Simulation summary

Calculations on ZrHg2Sb (zirconium mercury antimonide) (space group I-4m2, tetragonal) with PBEsol yield a bulk modulus of 98 GPa.
Calculations on SrCaMgH6 (strontium calcium magnesium hydride) (space group P3m1, trigonal) with HSE06 yield a bulk modulus of 49 GPa.
Calculations on CaTiIrAl (space group F-43m) with N12 yield a bulk modulus of 126 GPa.
Calculations on C1 Hf4 P1 Si2 (space group P-3m1, trigonal) with r2SCAN yield a bulk modulus of 152 GPa.
With SevenNet-0 (machine-learned potential), we obtain for intermetallic Pd8Ga2Bi (space group C2/m, monoclinic) a bulk modulus of 120 GPa.
With PET-OMat-S (machine-learned potential), we obtain for intermetallic AlAg3Cu4 (space group Pmm2, orthorhombic) a bulk modulus of 113 GPa.
With r2SCAN, we obtain for intermetallic TaIr2 (space group Fd-3m, cubic) (lattice fixed to that of TaCo2) a bulk modulus of 759 GPa.
With PET-OMat-S (machine-learned potential), we obtain for C2 Hf1 N2 Ti3 (space group R-3m, rhombohedral) a bulk modulus of 251 GPa.